Relaxed structures from a DFT study of these cases:
- C on Ga's site with added H near the interface of SiO2 on the polar faces of GaN
- C on Ga's site near the interface of SiO2 on the polar faces of GaN

They can include metastable forms and reference structures, such as a clean host or a free molecule. Learned potentials proposed many of the starting structures, and made any amorphous part.

A periodic cell (CGa78H6N75O73Si33, charge -1), relaxed in HSE06:
266
Lattice="11.4786 0 0 -0.4415 11.4701 0 0.483 -0.349 25.1699" pbc="T T T"
N 2.318 8.862 0.429
N 8.476 7.222 0.505
N 4.613 11.13 0.605
N 9.395 4.2 0.694
N 6.265 4.89 0.728
N 3.232 5.744 0.704
N 0.132 6.495 0.718
N 5.428 8.026 0.681
N 1.908 0.473 0.848
N 1.021 3.482 0.847
N 10.73 9.582 0.83
N 7.74 10.373 0.845
N 10.329 1.206 0.907
N 7.214 1.941 0.891
N 4.125 2.734 0.954
Ga 4.088 9.363 1.212
Ga 8.026 5.449 1.261
Ga 1.895 7.077 1.265
Ga 10.271 7.753 1.26
Ga 7.216 8.566 1.32
Ga 1.05 10.101 1.325
Ga 6.776 0.133 1.389
Ga 3.737 0.898 1.359
Ga 8.991 2.451 1.439
Ga 2.777 4.005 1.431
Ga 11.136 4.755 1.367
Ga 5.01 6.208 1.352
Ga 0.581 1.718 1.502
Ga 5.892 3.199 1.518
Ga 9.473 10.907 1.498
N 8.07 5.518 3.242
N 1.909 7.068 3.24
N 10.261 7.795 3.243
N 4.106 9.336 3.2
N 6.768 0.143 3.339
N 3.695 0.905 3.329
N 11.158 4.743 3.317
N 4.992 6.258 3.277
N 7.205 8.558 3.262
N 1.044 10.084 3.283
N 0.598 1.692 3.417
N 8.964 2.46 3.384
N 5.877 3.204 3.422
N 2.777 3.985 3.355
N 9.435 10.865 3.415
Ga 3.224 5.78 3.936
Ga 0.132 6.543 3.907
Ga 8.513 7.281 3.934
Ga 5.423 8.047 3.879
Ga 2.376 8.83 3.938
Ga 10.762 9.559 3.947
Ga 1.93 0.394 3.971
Ga 10.301 1.194 4.025
Ga 7.2 1.925 4.014
Ga 4.097 2.696 4.011
Ga 1.012 3.492 4
Ga 9.382 4.265 3.965
Ga 6.323 5.011 3.97
Ga 7.649 10.339 3.965
Ga 4.562 11.095 3.957
N 5.435 8.021 5.814
N 1.919 0.397 5.916
N 7.184 1.944 5.941
N 1 3.479 5.922
N 9.373 4.277 5.907
N 6.315 5.011 5.892
N 3.218 5.766 5.856
N 0.129 6.55 5.873
N 8.497 7.311 5.899
N 2.406 8.843 5.905
N 10.776 9.577 5.894
N 7.648 10.351 5.915
N 4.572 11.098 5.912
N 10.298 1.189 5.963
N 4.088 2.702 5.953
Ga 8.947 2.482 6.539
Ga 11.152 4.753 6.529
Ga 1.927 7.043 6.5
Ga 10.267 7.817 6.531
Ga 7.141 8.572 6.504
Ga 4.207 9.295 6.539
Ga 9.437 10.841 6.528
Ga 6.767 0.165 6.577
Ga 3.681 0.896 6.569
Ga 0.614 1.688 6.565
Ga 5.864 3.251 6.577
Ga 2.759 4.011 6.567
Ga 8.035 5.533 6.588
Ga 4.974 6.257 6.598
Ga 1.058 10.09 6.572
N 1.929 7.054 8.415
N 6.786 0.206 8.526
N 3.684 0.872 8.515
N 0.627 1.669 8.513
N 8.934 2.495 8.461
N 5.848 3.255 8.513
N 2.697 3.993 8.495
N 11.129 4.743 8.465
N 7.994 5.556 8.545
N 4.925 6.196 8.457
N 10.197 7.84 8.48
N 6.981 8.678 8.467
N 4.492 9.264 8.501
N 1.109 10.073 8.533
N 9.481 10.835 8.471
Ga 10.288 1.216 9.008
Ga 0.142 6.555 8.981
Ga 7.166 2.014 9.141
Ga 4.056 2.74 9.064
Ga 9.348 4.275 9.128
Ga 2.46 8.755 9.139
C 5.703 8.753 9.136
Ga 1.938 0.396 9.229
Ga 0.97 3.477 9.181
Ga 3.256 5.778 9.181
Ga 8.41 7.326 9.175
Ga 10.8 9.556 9.192
Ga 7.717 10.47 9.152
Ga 4.597 11.148 9.228
Ga 6.178 5.083 9.258
N 5.721 8.657 10.414
N 0.174 6.541 10.842
N 10.249 1.239 10.88
N 3.969 2.753 10.946
N 2.408 8.786 11.017
N 7.102 2.017 11.082
N 9.31 4.252 11.063
N 3.176 5.747 11.113
N 8.479 7.314 11.139
N 7.804 10.496 11.08
N 0.867 3.453 11.191
N 10.816 9.515 11.216
N 4.527 11.076 11.168
N 1.935 0.415 11.268
N 6.133 5.066 11.301
Ga 11.071 4.866 11.586
Ga 10.327 7.636 11.624
Ga 6.759 0.203 11.684
Ga 3.781 1.017 11.725
Ga 0.455 1.601 11.682
Ga 8.905 2.446 11.655
Ga 5.683 3.195 11.72
Ga 1.866 7.019 11.732
Ga 7.28 8.731 11.689
Ga 4.246 8.982 11.663
Ga 9.592 10.961 11.655
Ga 2.69 3.997 11.787
Ga 7.95 5.492 11.777
Ga 1.173 10.018 11.862
Ga 4.747 6.398 12.194
O 10.612 6.051 13.054
O 10.979 0.36 13.172
O 4.842 2.086 13.206
H 1.633 6.978 13.249
H 2.639 3.894 13.319
O 6.698 0.022 13.45
O 8.965 2.01 13.415
O 7.247 9.009 13.504
O 8.181 5.303 13.562
O 1.474 9.708 13.624
O 4.676 6.07 14.013
Si 9.815 0.918 14.224
Si 9.602 5.565 14.24
Si 7.039 10.406 14.314
O 8.515 11.07 14.67
Si 4.923 2.422 14.806
O 6.061 3.587 14.91
Si 2.361 9.436 14.922
O 10.148 4.244 14.981
O 3.119 8.011 14.98
O 3.52 10.579 14.965
O 3.49 2.947 15.34
Si 3.816 6.584 15.263
O 9.586 6.792 15.301
O 10.508 1.646 15.491
O 2.627 5.485 15.522
O 6.094 10.252 15.64
O 5.343 1.176 15.736
O 0.943 3.394 15.753
Si 4.714 11.051 15.948
Si 10.844 3.163 15.955
Si 2.429 3.962 16.007
O 7.305 5.824 16.053
Si 6.738 4.291 16.19
O 1.469 9.547 16.262
Si 8.472 6.902 16.449
O 7.88 3.296 16.741
O 4.678 6.737 16.675
O 8.139 8.479 16.661
O 10.448 9.83 16.86
O 5.594 4.396 17.337
O 10.314 3.314 17.497
Si 0.454 9.557 17.481
Si 8.968 9.611 17.483
O 4.249 10.762 17.474
O 2.607 3.959 17.596
O 8.059 10.936 17.683
Si 5.22 5.859 17.937
O 9.054 6.425 17.881
Si 8.79 3.173 18.076
O 0.506 8.138 18.29
O 0.872 10.759 18.505
O 8.535 1.781 18.837
O 6.556 6.36 18.759
Si 4.844 -0.205 19
Si 7.967 0.282 18.994
Si 2.694 4.775 18.966
O 4.035 5.686 19.016
O 9.316 9.153 19.003
O 8.344 4.32 19.141
Si 8.102 5.923 19.092
O 6.381 0.251 19.165
O 1.417 5.75 19.171
O 3.948 1.129 19.251
Si 0.977 7.255 19.566
Si 1.155 -0.211 20.042
O 2.786 3.594 20.044
O 3.975 10.031 19.991
O 2.279 7.967 20.206
O 1.633 1.306 20.319
Si 3.092 2.037 20.297
Si 9.39 10.068 20.341
O 8.107 11.039 20.336
O 10.647 11.07 20.444
O 8.593 6.588 20.471
O 11.225 7.113 20.634
Si 2.84 9.311 20.912
O 1.6 10.34 21.021
Si 9.768 7.341 21.289
O 9.468 8.924 21.462
O 3.978 2.139 21.64
O 5.37 0.023 22.349
O 3.236 8.891 22.436
Si 4.852 1.463 22.795
O 9.67 6.757 22.821
O 5.738 8.962 23.405
O 6.058 2.247 23.544
O 4.941 4.485 23.494
O 11.075 4.606 23.538
O 2.348 5.06 23.547
O 1.129 7.658 23.524
O 9.817 2.24 23.611
O 8.381 4.407 23.622
O 1.144 1.184 23.74
O 6.996 6.574 23.652
O 7.811 -0.243 23.808
O 4.298 6.916 23.801
O 8.334 8.648 23.831
Si 2.309 8.7 23.774
Ga 5.628 10.699 23.793
O 9.932 10.659 23.832
O 3.719 1.046 23.945
Ga 0.783 5.904 23.931
Si 8.546 7.065 23.941
O 1.695 10.21 23.86
Si 9.811 3.777 24.042
Ga 6.621 4.005 23.953
Ga 10.878 0.899 24.108
Si 3.796 5.39 24.082
Si 5.756 7.564 24.086
Si 2.341 0.284 24.263
Si 8.468 10.178 24.251
H 7.672 1.555 25.038
H 1.509 3.076 24.996
H 11.158 9.352 24.985
H 4.679 2.397 25.11

A periodic cell (CGa78H6N75O73Si33, charge +3), relaxed in HSE06:
266
Lattice="11.4786 0 0 -0.4415 11.4701 0 0.483 -0.349 25.1699" pbc="T T T"
N 2.301 8.862 0.439
N 8.463 7.219 0.512
N 4.599 11.135 0.613
N 9.383 4.199 0.719
N 3.222 5.746 0.721
N 0.119 6.493 0.725
N 5.413 8.027 0.691
N 6.252 4.896 0.751
N 10.71 9.577 0.842
N 1.893 0.472 0.863
N 10.316 1.203 0.926
N 7.199 1.944 0.915
N 1.011 3.483 0.867
N 7.726 10.372 0.862
N 4.109 2.737 0.972
Ga 1.877 7.078 1.25
Ga 10.256 7.749 1.246
Ga 4.067 9.367 1.188
Ga 3.72 0.898 1.345
Ga 8.018 5.451 1.256
Ga 7.208 8.564 1.299
Ga 1.028 10.102 1.312
Ga 6.763 0.13 1.382
Ga 8.981 2.448 1.439
Ga 2.762 4.011 1.437
Ga 11.125 4.756 1.361
Ga 4.996 6.215 1.35
Ga 0.567 1.717 1.501
Ga 5.878 3.203 1.522
Ga 9.459 10.905 1.498
N 4.08 9.342 3.205
N 3.676 0.909 3.341
N 11.146 4.739 3.335
N 8.057 5.511 3.265
N 4.979 6.263 3.303
N 1.892 7.06 3.256
N 10.248 7.791 3.254
N 7.197 8.555 3.267
N 1.017 10.085 3.29
N 6.752 0.14 3.357
N 0.581 1.692 3.435
N 8.953 2.452 3.406
N 5.865 3.209 3.447
N 2.765 3.992 3.382
N 9.418 10.861 3.434
Ga 5.41 8.069 3.821
Ga 3.208 5.786 3.924
Ga 0.112 6.538 3.894
Ga 8.505 7.276 3.915
Ga 2.341 8.83 3.903
Ga 10.741 9.554 3.944
Ga 7.636 10.333 3.949
Ga 4.542 11.1 3.933
Ga 1.91 0.391 3.959
Ga 10.288 1.184 4.026
Ga 7.19 1.921 4.005
Ga 4.082 2.693 3.999
Ga 0.998 3.489 3.995
Ga 9.375 4.256 3.957
Ga 6.315 5.013 3.957
N 5.418 8.067 5.797
N 1.897 0.39 5.927
N 1.002 3.476 5.946
N 9.367 4.261 5.923
N 6.294 5.032 5.936
N 3.227 5.782 5.906
N 0.11 6.537 5.889
N 8.486 7.294 5.911
N 2.352 8.835 5.899
N 10.748 9.565 5.913
N 7.625 10.33 5.938
N 4.548 11.095 5.929
N 10.284 1.169 5.988
N 7.167 1.94 5.954
N 4.078 2.7 5.968
Ga 4.983 6.322 6.447
Ga 4.125 9.308 6.445
Ga 8.939 2.464 6.533
Ga 5.853 3.242 6.55
Ga 2.758 4.004 6.548
Ga 11.146 4.742 6.523
Ga 1.884 7.048 6.484
Ga 10.252 7.808 6.535
Ga 7.148 8.555 6.456
Ga 9.412 10.822 6.543
Ga 6.755 0.154 6.552
Ga 3.651 0.895 6.552
Ga 0.597 1.679 6.565
Ga 8.052 5.52 6.583
Ga 1.016 10.093 6.569
N 1.895 7.05 8.423
N 6.768 0.173 8.512
N 3.684 0.844 8.514
N 0.623 1.668 8.534
N 8.922 2.463 8.464
N 5.833 3.328 8.508
N 2.768 4.064 8.509
N 11.145 4.72 8.483
N 10.17 7.811 8.503
N 4.415 9.05 8.545
N 9.387 10.766 8.503
N 8.026 5.519 8.551
N 5.08 6.705 8.566
C 5.428 8.069 8.64
N 6.779 8.457 8.557
N 1.066 10.067 8.552
Ga 10.259 1.163 9.009
Ga 4.071 2.722 9.049
Ga 0.107 6.534 8.994
Ga 7.161 1.999 9.128
Ga 9.375 4.223 9.131
Ga 2.383 8.753 9.135
Ga 4.614 11.089 9.143
Ga 1.925 0.386 9.241
Ga 0.991 3.473 9.188
Ga 3.22 5.864 9.164
Ga 8.408 7.275 9.223
Ga 10.748 9.536 9.215
Ga 7.599 10.35 9.183
Ga 6.283 5.085 9.267
N 10.231 1.18 10.88
N 3.987 2.748 10.932
N 0.219 6.533 10.865
N 7.122 1.96 11.069
N 9.356 4.217 11.063
N 3.246 5.778 11.092
N 2.416 8.813 11.05
N 7.725 10.342 11.106
N 4.545 11.12 11.093
N 0.9 3.434 11.24
N 6.202 4.975 11.248
N 8.482 7.289 11.172
N 10.795 9.486 11.241
N 1.938 0.406 11.284
Ga 11.095 4.854 11.627
Ga 4.155 9.33 11.586
Ga 6.805 0.162 11.707
Ga 3.76 1.035 11.74
Ga 0.425 1.551 11.728
Ga 8.925 2.42 11.656
Ga 5.723 3.118 11.723
Ga 2.734 3.998 11.729
Ga 1.903 7.03 11.72
Ga 10.331 7.604 11.68
N 5.473 8.057 11.717
Ga 9.535 10.905 11.674
Ga 8.016 5.457 11.779
Ga 1.104 10.034 11.903
Ga 7.279 8.625 11.983
Ga 4.925 6.253 12.055
O 10.615 6.079 13.049
O 10.959 0.346 13.167
O 4.883 2.042 13.178
H 2.839 3.986 13.289
H 1.705 6.965 13.261
O 8.949 2.005 13.407
O 6.216 11.28 13.432
O 8.187 5.322 13.553
O 1.512 9.709 13.62
O 7.537 8.994 13.745
O 4.747 6.192 13.871
Si 9.832 0.961 14.254
Si 9.599 5.593 14.261
Si 7.099 10.398 14.447
Si 4.941 2.429 14.796
O 8.502 11.182 14.77
O 6.058 3.614 14.873
O 10.161 4.258 14.938
O 3.162 8.031 14.864
Si 2.384 9.454 14.943
O 3.549 10.59 14.957
O 3.475 2.955 15.237
Si 3.881 6.623 15.182
O 2.716 5.486 15.336
O 9.608 6.828 15.291
O 10.595 1.702 15.452
O 5.355 1.191 15.722
O 0.965 3.489 15.718
O 6.101 10.273 15.72
Si 10.875 3.218 15.953
Si 2.463 4.009 15.955
O 7.355 5.825 16.022
Si 4.711 11.07 15.99
Si 6.768 4.299 16.174
O 1.508 9.512 16.274
Si 8.499 6.926 16.459
O 4.729 6.747 16.579
O 7.893 3.283 16.709
O 8.162 8.498 16.676
O 10.483 9.822 16.849
O 5.607 4.424 17.296
O 10.323 3.354 17.475
O 2.677 4.076 17.523
Si 0.476 9.55 17.499
Si 9.012 9.619 17.503
O 4.208 10.796 17.492
O 8.111 10.947 17.687
Si 5.258 5.898 17.892
O 9.097 6.434 17.872
Si 8.798 3.184 18.062
O 0.528 8.132 18.293
O 0.894 10.758 18.509
O 6.593 6.402 18.696
O 8.561 1.794 18.823
Si 2.741 4.834 18.937
Si 4.871 -0.195 19.028
Si 8.003 0.291 18.993
O 4.064 5.774 18.961
O 9.37 9.165 19.018
O 6.413 0.244 19.136
O 8.333 4.335 19.108
Si 8.125 5.942 19.076
O 1.45 5.771 19.184
O 3.991 1.142 19.292
Si 0.988 7.268 19.586
Si 1.174 -0.177 20.037
O 2.866 3.624 19.972
O 4.019 10.035 20.015
O 2.269 8.006 20.241
O 1.624 1.36 20.261
Si 3.092 2.066 20.277
O 8.136 11.055 20.34
Si 9.417 10.081 20.359
O 8.598 6.597 20.465
O 10.681 11.075 20.473
O 11.232 7.117 20.647
Si 2.854 9.348 20.923
O 1.659 10.427 21.033
Si 9.77 7.352 21.286
O 9.469 8.933 21.482
O 3.898 2.161 21.679
O 5.425 0.088 22.332
O 3.232 8.94 22.465
Si 4.805 1.488 22.795
O 9.668 6.758 22.825
O 5.714 8.971 23.424
O 4.935 4.487 23.505
O 1.124 7.644 23.526
O 6 2.282 23.568
O 11.076 4.58 23.563
O 2.334 5.037 23.574
O 9.767 2.228 23.659
O 8.382 4.432 23.651
O 6.98 6.565 23.663
O 7.797 -0.233 23.84
O 1.133 1.205 23.769
O 4.288 6.909 23.805
Si 2.281 8.707 23.769
Ga 5.616 10.709 23.787
Ga 0.768 5.897 23.914
Si 8.538 7.056 23.932
O 8.303 8.642 23.855
O 1.625 10.198 23.893
O 9.921 10.654 23.861
O 3.722 0.981 23.955
Ga 6.626 4.054 23.955
Ga 10.864 0.898 24.096
Si 9.802 3.772 24.058
Si 3.778 5.389 24.09
Si 5.744 7.565 24.084
Si 2.312 0.272 24.269
Si 8.453 10.175 24.258
H 1.501 3.078 25.015
H 11.135 9.355 24.997
H 7.67 1.56 25.06
H 4.674 2.411 25.127

A periodic cell (CGa78H7N75O73Si33), relaxed in r2SCAN:
267
Lattice="11.4786 0 0 -0.4415 11.4701 0 0.483 -0.349 25.1699" pbc="T T T"
N 2.301 8.854 0.42
N 8.463 7.208 0.485
N 4.587 11.121 0.576
N 9.385 4.187 0.675
N 6.243 4.889 0.72
N 3.221 5.74 0.7
N 0.121 6.482 0.692
N 5.411 8.021 0.66
N 1.884 0.468 0.839
N 1.012 3.478 0.841
N 10.716 9.573 0.789
N 7.725 10.374 0.817
N 10.318 1.207 0.879
N 7.194 1.948 0.871
N 4.106 2.733 0.959
Ga 8.011 5.432 1.229
Ga 1.878 7.067 1.247
Ga 10.263 7.746 1.215
Ga 4.07 9.356 1.189
Ga 6.751 0.135 1.339
Ga 3.715 0.892 1.333
Ga 11.12 4.747 1.348
Ga 4.996 6.211 1.345
Ga 7.203 8.563 1.278
Ga 1.029 10.096 1.307
Ga 8.976 2.439 1.419
Ga 2.761 4.008 1.432
Ga 0.563 1.715 1.492
Ga 5.875 3.2 1.513
Ga 9.469 10.903 1.452
N 8.048 5.484 3.214
N 1.893 7.052 3.236
N 10.265 7.787 3.199
N 7.203 8.554 3.228
N 4.087 9.327 3.195
N 6.729 0.151 3.297
N 3.669 0.9 3.321
N 11.139 4.731 3.309
N 4.982 6.27 3.29
N 1.018 10.076 3.272
N 0.58 1.69 3.414
N 8.944 2.44 3.374
N 5.855 3.208 3.429
N 2.762 3.99 3.368
N 9.437 10.862 3.372
Ga 8.524 7.249 3.846
Ga 9.366 4.244 3.948
Ga 3.213 5.784 3.937
Ga 0.112 6.532 3.893
Ga 5.428 8.068 3.857
Ga 2.344 8.82 3.913
Ga 10.734 9.545 3.935
Ga 7.64 10.363 3.874
Ga 4.537 11.089 3.933
Ga 1.904 0.384 3.959
Ga 10.285 1.177 4.017
Ga 7.178 1.917 3.996
Ga 4.074 2.686 4
Ga 0.994 3.485 3.995
Ga 6.307 5.013 3.963
N 8.534 7.232 5.778
N 5.487 8.082 5.838
N 7.634 10.412 5.8
N 1.884 0.378 5.915
N 7.147 1.94 5.938
N 0.994 3.472 5.93
N 9.352 4.246 5.903
N 6.277 5.029 5.924
N 3.235 5.784 5.893
N 0.113 6.528 5.87
N 2.357 8.822 5.884
N 10.728 9.554 5.896
N 4.533 11.08 5.911
N 10.278 1.171 5.967
N 4.063 2.691 5.957
Ga 7.294 8.597 6.35
Ga 6.743 0.141 6.535
Ga 8.922 2.456 6.533
Ga 11.13 4.735 6.525
Ga 4.987 6.337 6.526
Ga 1.884 7.036 6.502
Ga 10.236 7.785 6.541
Ga 4.136 9.286 6.51
Ga 9.389 10.825 6.545
Ga 3.641 0.881 6.559
Ga 0.586 1.675 6.568
Ga 5.836 3.242 6.561
Ga 2.748 4.008 6.56
Ga 8.039 5.523 6.564
Ga 1.006 10.073 6.57
H 8.044 8.819 7.745
N 1.861 7.023 8.426
N 6.733 0.124 8.496
N 3.657 0.826 8.513
N 0.593 1.656 8.525
N 8.884 2.458 8.46
N 5.804 3.307 8.513
N 2.732 4.04 8.503
N 11.103 4.705 8.467
N 7.972 5.538 8.534
N 4.967 6.612 8.541
N 10.152 7.781 8.507
N 4.27 9.047 8.525
N 1.027 10.051 8.546
N 9.363 10.789 8.503
C 5.319 8.026 8.796
Ga 10.228 1.159 9.02
Ga 0.081 6.517 9.009
Ga 7.125 1.965 9.131
Ga 4.034 2.708 9.069
Ga 9.326 4.233 9.125
N 6.514 8.381 9.108
Ga 1.893 0.369 9.232
Ga 0.957 3.463 9.189
Ga 3.183 5.832 9.215
Ga 2.34 8.729 9.162
Ga 10.707 9.524 9.205
Ga 7.55 10.279 9.2
Ga 4.566 11.027 9.152
Ga 6.213 5.097 9.279
Ga 8.322 7.297 9.255
N 10.198 1.171 10.893
N 3.954 2.738 10.947
N 0.194 6.518 10.869
N 7.091 1.941 11.075
N 9.315 4.212 11.057
N 3.221 5.76 11.124
N 2.372 8.786 11.075
N 7.707 10.328 11.128
N 4.514 11.098 11.106
N 0.868 3.422 11.202
N 8.463 7.279 11.214
N 10.77 9.482 11.241
N 1.904 0.391 11.278
N 6.171 4.973 11.27
Ga 11.072 4.837 11.606
Ga 4.135 9.277 11.615
Ga 6.773 0.132 11.707
Ga 3.734 1.016 11.722
Ga 0.402 1.556 11.702
Ga 8.892 2.415 11.659
Ga 5.689 3.119 11.723
Ga 10.31 7.593 11.669
Ga 9.499 10.887 11.688
Ga 2.69 3.992 11.799
Ga 7.981 5.452 11.793
Ga 1.874 6.996 11.789
N 5.423 8.054 11.822
Ga 1.086 10.01 11.9
Ga 7.208 8.605 12.025
Ga 4.883 6.275 12.119
O 10.614 6.025 13.062
O 10.926 0.325 13.19
O 4.874 2.044 13.201
H 2.669 3.933 13.325
H 1.662 6.924 13.298
O 8.965 2.057 13.432
O 6.682 -0.154 13.456
O 8.175 5.283 13.577
O 1.497 9.739 13.64
O 7.64 9.04 13.756
O 4.719 6.079 13.94
Si 9.825 0.981 14.268
Si 9.596 5.577 14.261
Si 7.126 10.409 14.45
Si 4.959 2.432 14.806
O 6.1 3.599 14.878
O 3.198 8.046 14.888
Si 2.405 9.458 14.929
O 8.481 11.246 14.858
O 10.144 4.275 15.02
O 3.553 10.616 14.957
Si 3.888 6.615 15.206
O 3.521 2.968 15.314
O 9.605 6.841 15.273
O 10.611 1.709 15.472
O 2.698 5.525 15.497
O 5.396 1.195 15.74
O 6.111 10.252 15.723
O 0.982 3.489 15.754
Si 10.893 3.219 15.981
Si 2.486 4.008 16.001
O 7.356 5.842 16.037
Si 4.733 11.073 15.976
Si 6.78 4.307 16.169
O 1.534 9.524 16.281
Si 8.508 6.941 16.444
O 4.753 6.788 16.611
O 7.91 3.301 16.734
O 8.171 8.514 16.683
O 10.497 9.854 16.855
O 5.617 4.43 17.298
O 10.348 3.337 17.519
Si 0.497 9.57 17.492
Si 9.02 9.64 17.498
O 4.22 10.804 17.487
O 2.677 3.989 17.587
O 8.116 10.966 17.703
Si 5.265 5.908 17.892
O 9.111 6.447 17.865
Si 8.815 3.194 18.082
O 0.525 8.151 18.296
O 0.92 10.776 18.512
O 6.601 6.407 18.714
O 8.559 1.809 18.858
Si 4.866 -0.179 19.017
Si 8.003 0.302 19.01
Si 2.749 4.82 18.953
O 4.074 5.759 18.969
O 9.376 9.175 19.017
O 8.359 4.353 19.131
Si 8.14 5.96 19.073
O 6.412 0.258 19.153
O 1.459 5.776 19.163
O 3.989 1.164 19.284
Si 1.003 7.273 19.573
Si 1.189 -0.165 20.043
O 2.858 3.649 20.041
O 4.01 10.045 19.998
O 2.288 8.007 20.226
O 1.645 1.367 20.291
Si 3.114 2.083 20.304
Si 9.431 10.092 20.358
O 8.136 11.052 20.355
O 8.611 6.629 20.459
O 10.683 11.106 20.454
O 11.252 7.109 20.641
Si 2.863 9.351 20.922
O 1.649 10.413 21.041
Si 9.795 7.358 21.287
O 9.518 8.945 21.481
O 3.954 2.173 21.68
O 5.354 0.028 22.311
O 3.247 8.922 22.452
Si 4.842 1.462 22.8
O 9.684 6.748 22.814
O 5.74 8.948 23.372
O 4.921 4.456 23.489
O 11.071 4.579 23.514
O 2.33 5.036 23.54
O 1.12 7.645 23.492
O 6.059 2.226 23.563
O 9.78 2.224 23.586
O 8.368 4.41 23.614
O 6.984 6.559 23.629
O 1.136 1.194 23.712
O 7.788 -0.249 23.779
O 4.283 6.899 23.778
O 8.328 8.636 23.812
Si 2.288 8.7 23.759
Ga 5.603 10.685 23.751
O 9.919 10.66 23.799
Ga 6.608 3.996 23.942
Ga 0.764 5.892 23.899
Si 8.539 7.049 23.915
O 1.644 10.199 23.859
O 3.718 1.016 23.954
Si 9.798 3.762 24.019
Ga 10.869 0.9 24.074
Si 3.779 5.374 24.069
Si 5.741 7.551 24.057
Si 2.318 0.276 24.247
Si 8.453 10.175 24.214
H 11.157 9.345 24.942
H 7.644 1.58 25.014
H 1.508 3.075 24.987
H 4.666 2.412 25.113
